First-principles data

Compound; System; Functional; Remark; Stable charge with the Fermi level at the VBM of amorphous In2O3 [e]; Stable charge with the Fermi level at the CBM of amorphous In2O3 [e]
O vacancy with 2 N in place of 2 O beside it near the interface of amorphous HfO2 on amorphous In2O3; depth in a-In2O3 = 1.3 Å, relative to interface 1; HISS; "one site in one model; shallow levels aren't counted; a nearby site is lower; a lower state of another sort isn't counted"; 4; 0.00